First-principles data

A neutral Ge vacancy in Si2CGe (P-4m2) (32-atom cell) was studied in PBE, where its density of states within about 0.4 eV of the Fermi level equals 0.144 states/eV per atom.

Ag substituting for Au in PdAu (R-3m) (under +0.8% of biaxial strain in the (0001) plane ({111} on the underlying cubic axes), 25% Ag) was studied in AM05 (remark: doubtful), where its density of states within about 0.4 eV of the Fermi level equals 0.600 states/eV per atom.

A neutral Mg vacancy in MgZn2O3 (I-4m2) (under -2.4% of biaxial strain in the (001) plane, 30-atom cell, from the pure elements) was studied in revPBE+D3(BJ) (remark: doubtful: it includes the strain energy of another functional's geometry), where its formation energy equals 8.13 eV.

Within LDA, TiSnS4 (P2/m) is found to have a volume of 19.7 Å³ per atom.

Within PBEsol+D3(BJ), wurtzite zinc monoselenide is found to have a calculated smallest direct gap of 1.215 eV. Measurements on it find a band gap of 2.8 eV (wurtzite, 300 K, direct).

A (11-20)-oriented surface of MnFeNi (P3m1) (6.1 Å film) was studied in r2SCAN (remark: doubtful), where its density of states within about 0.2 eV of the Fermi level equals 1.468 states/eV per atom.

A (11-20)-oriented surface of MnSiSb2 (P3m1) (4.0 Å film) was studied in vdW-DF2 (remark: doubtful: it includes the strain energy of another functional's geometry), where its surface energy equals 0.48 J/m².

ZnAl (R-3m) was studied in PBE, where its density of states within about 0.4 eV of the Fermi level equals 0.327 states/eV per atom.

SnSiGe2 (Fmm2) was studied in MACE-MPA-0 (machine-learned potential), where its volume equals 20.8 Å³ per atom.

Within WC, a two-dimensional (2D) nanosheet of 3R-MoSSe (R3m) (1 layer) (remark: doubtful) is found to have an electron affinity of 3.79 eV.

Within PBEsol, a (110)-oriented surface of pyrite-type iridium(IV) oxide (3.4 Å film) is found to have a density of states within about 0.2 eV of the Fermi level of 0.340 states/eV per atom.

A (11-20)-oriented surface of ScGaAlN3 (P3m1) (4.8 Å film) was studied in HSE03, where its calculated smallest direct gap equals 2.305 eV.

A (110)-oriented surface of L10 NiCu (3.5 Å film) was studied in r2SCAN, where its density of states within about 0.2 eV of the Fermi level equals 1.007 states/eV per atom, its spin polarisation near the Fermi level equals -70.36 % and its largest spin moment on one atom equals 0.705 μB.

Within PBE0@PBE, a (110)-oriented surface of tetragonal silicon(IV) sulfide (9.5 Å film) is found to have an ionization energy of 7.76 eV.

A neutral P antisite on the In site (site 2 of 3) in In3Ga3PAs5 (R3) (24-atom cell, from the pure elements) was studied in RPBE (remark: doubtful: it includes the strain energy of another functional's geometry), where its formation energy equals 1.55 eV.

A N dopant on a C site (site 5 of 8) in MoSi7C8 (R3m) (12.5% N) was studied in PBEsol, where its density of states within about 0.4 eV of the Fermi level equals 0.218 states/eV per atom.

Ga4TeSe3 (Cm) was studied in PBE0@PBE, where its calculated smallest direct gap equals 2.007 eV.

A Cd dopant on an Al site (next to 12 Al) in ZnAl2 (P-3m1) (1 in 16) was studied in LDA, where its density of states within about 0.4 eV of the Fermi level equals 0.371 states/eV per atom.

Within r2SCAN+D3(BJ), Bi4S4ICl3 (Pm) is found to have a formation energy of -0.78 eV per atom.

A sheet of Ge2SSe (Pmc21) (1 layer) was studied in LDA, where its electron effective mass equals 0.27 electron masses.

Within RPBE, neutral Li in an interstitial position in rosiaite-type strontium metaantimonate (27-atom cell, from the pure elements) (remark: doubtful: it includes the strain energy of another functional's geometry) is found to have a formation energy of -0.62 eV.

Within PBEsol, a (010)-oriented surface of ZrTiSi2 (Pmc21) (5.1 Å film) is found to have a density of states within about 0.2 eV of the Fermi level of 1.181 states/eV per atom.

Within PW91, a (100)-oriented surface of Na3HF2 (C2/m) (10.0 Å film) is found to have an ionization energy of 4.55 eV.

Within PBE, the (100) surface of AlPO4 (I-4) (7.6 Å film) is found to have a calculated band gap of 3.72 eV. In the lab, bulk AlPO4 (phase not stated) shows an optical gap of 8.1 eV.